First-principles data

Chlorine substituting for sulfur ($\mathrm{Cl_{S}}$) in Ba1 S4 Tb2 (No. 62) (site 4c at 0.48 0.25 0.28, in the growth that favours it most) was studied in r²SCAN+rVV10 with HSE06 band edges, where its formation energy for E$_{F}$ in the middle of the band gap equals -0.70 eV.
Tb on Sm's site in Pb2SmAl3O8 (Pn-3m) (in the growth that favours it most) was studied in r²SCAN with HSE06 band edges (remark: further charges may be stable; The perfect crystal gains by a distortion that a defect or a carrier set off in another calculation, so it is probably unstable at 0 K, and these numbers are for the undistorted form), where its formation energy for E$_{F}$ in the middle of the band gap equals 0.18 eV.
Within r²SCAN with HSE06 band edges, O vacancy in ScVO4 (Cmcm) (site 8f at 0 0.24 0.04, in the growth that favours it most) (remark: further charges may be stable) is found to have a formation energy for E$_{F}$ in the middle of the band gap of 1.47 eV.
Within r²SCAN with HSE06 band edges, a lutetium self-interstitial ($\mathrm{Lu_{i}}$) in scheelite lutetium niobate (No. 88) (in the growth that favours it most) is found to have a formation energy for E$_{F}$ in the middle of the band gap of 2.44 eV.
F on O's site in Ca2Al2Sn2O9 (Pbcn) (site 4c at 0 0.47 0.25, in the growth that favours it most) was studied in r²SCAN with HSE06 band edges (remark: further charges may be stable), where its formation energy for E$_{F}$ in the middle of the band gap equals -0.01 eV.
Ho on Cd's site in chalcopyrite CdSnAs2 (I-42d) (in the growth that favours it most) was studied in r²SCAN+rVV10 with HSE06 band edges, where its formation energy for E$_{F}$ in the middle of the band gap equals 1.36 eV.
Al on Si's site in chalcopyrite BeSiAs2 (I-42d) (in the growth that favours it most) was studied in r²SCAN with HSE06 band edges, where its formation energy for E$_{F}$ in the middle of the band gap equals -0.03 eV.
The hydrogen interstitial ($\mathrm{H_{i}}$) in Ca2 Sb1 (No. 139) (in the growth that favours it most) was studied in r²SCAN+rVV10 with HSE06 band edges (remark: further charges may be stable), where its formation energy for E$_{F}$ in the middle of the band gap equals 0.20 eV.